{"formula": "rhombohedral perovskite lanthanum aluminium oxide", "case": "vacancy–H complex (V_Al–H_i)", "xc": "DFT-HSE06", "remark": "the host may rearrange around v_Al–H_i(+1); the host may rearrange around v_Al–H_i(0); a level of v_Al–H_i may be missing", "(0/+) charge transition level above the VBM [eV]": 0.91, "(0/+) charge transition level below the CBM [eV]": 4.55}